Computed values

| Compound | System | Theory | Remark | QTAIM charge of the reacting W atom at the transition state [e] | QTAIM charge of the reacting Hf atom at the transition state [e] | QTAIM charge of the reacting Cl atom at the transition state [e] |
|---|---|---|---|---|---|---|
| clean W(110) | reaction HfCl4 → HfCl3* + Cl* at a full inhibitor layer of ethanol (bound by EtOH → C2H5O* + ½ H2; 6.7 per nm²), 1.48 nm² supercell | r2SCAN+rVV10 | includes a rearrangement of the surface; the inhibitors move aside, over an unknown barrier | 0.33 | 2.45 | -0.69 |